Simulation summary

DFT (LDA) gives a (100) slab of trirutile-type MgTa₂O₆ (9.5 Å slab) an E_vac − E_CBM of 5.13 eV.
PET-MAD-S 1.6 (machine-learned potential) predicts that NbW₃Te₈ (space group Pm) (remark: doubtful: it includes the strain energy of another functional's geometry) has a ΔE_f of -0.18 eV atom⁻¹.
PBE0@PBE gives a (110) slab of Na₂LiGaAs₂ (space group Cmce) (4.6 Å slab) a computed minimum vertical band gap of 2.397 eV.
PET-OMat-S (machine-learned potential) predicts that SrAs (space group P-62m) has a ΔE_f of -1.06 eV atom⁻¹.
PBE+D3(BJ) predicts that a sheet of monoclinic InSe (space group C2/m) (4 layers) has an ionization potential (IP) of 5.43 eV.
HSE06@PBE gives an ultrathin sheet of Bi₃SbTe₆ (space group Pm) (thickness of 2 layers) an E_vac − E_CBM of 4.24 eV.
MACE-MPA-0 (machine-learned potential) gives HfMoCN (space group P3m1) a ΔE_f of -0.58 eV atom⁻¹.
PBE+D3(BJ) predicts that ordered In₀.₅Al₀.₃₇₅Ga₀.₁₂₅S₀.₅Se₀.₅ (space group Pm) has an effective mass of electrons of 0.17 m_e.